Calculated properties

Within r2SCAN meta-GGA, Ni3Pt2B2 [C2/m] is found to have an elastic constant (C44) of 99.7 GPa, an elastic constant (C55) of 106 GPa, an elastic constant (C66) of 113 GPa, an elastic constant (C15) of 13.8 GPa, an elastic constant (C25) of -1.8 GPa and an elastic constant (C35) of 5.6 GPa. Ag3ZnSn [P21/m] was studied in r2SCAN meta-GGA, where its elastic constant (C11) equals 102 GPa, its elastic constant (C12) equals 68.5 GPa, its elastic constant (C13) equals 66.3 GPa, its elastic constant (C22) equals 106 GPa, its elastic constant (C23) equals 74.3 GPa and its elastic constant (C33) equals 118 GPa. NiPtSe4 [P2/m] was studied in r2SCAN+rVV10, where its elastic constant (C46) equals 13.8 GPa. LaGaAl2 [Cmcm] was studied in r2SCAN meta-GGA, where its elastic constant (C11) equals 94.9 GPa, its elastic constant (C12) equals 50.3 GPa, its elastic constant (C13) equals 38.6 GPa, its elastic constant (C22) equals 108 GPa, its elastic constant (C23) equals 35.6 GPa and its elastic constant (C33) equals 154 GPa. Within r2SCAN+rVV10, Ba3ZnIn [Cmcm] is found to have an elastic constant (C44) of 9.5 GPa, an elastic constant (C55) of 11.7 GPa and an elastic constant (C66) of 9.5 GPa. MnSc2S4 [C2/m] was studied in r2SCAN meta-GGA, where its elastic constant (C46) equals -2.2 GPa. Within r2SCAN meta-GGA, Cu5Ga [P-62m] is found to have an elastic constant (C11) of 228 GPa, an elastic constant (C12) of 144 GPa, an elastic constant (C13) of 95.0 GPa, an elastic constant (C33) of 271 GPa and an elastic constant (C44) of 44.5 GPa. EuZn13 [Fm-3c] was studied in r2SCAN meta-GGA, where its elastic constant (C11) equals 182 GPa, its elastic constant (C12) equals 40.2 GPa and its elastic constant (C44) equals 50.1 GPa.